Calculated properties

Na3VO4 (No. 121) by r2SCAN -> volume 15 Å³/atom
WNbO4(010) slab (No. 65), 3.5 Å thick film by PBE (remark: doubtful: it includes the strain energy of another functional's geometry) -> surface energy 1.2 J/m2
ordered Zr0.5Ti0.5PtSi (No. 31) by PBE -> formation energy -1.1 eV/atom
I-Cu2WS4 (No. 121) by HSE06 -> calculated smallest direct gap 2.568 eV